DFT results

At the r2SCAN level, Rh4O3 in I41/amd shows a V/N of 12 Å^3/atom.

According to r2SCAN+rVV10, AlAsO₆Zn₂ in No. 11 has a V/N of 10 Å^3/atom.

According to r2SCAN, Al₂FeMnRu₂ in No. 123 has a V/N of 13 Å^3/atom.

At the r2SCAN level, AlHfBO5 in P21/c shows a V/N of 10 Å^3/atom.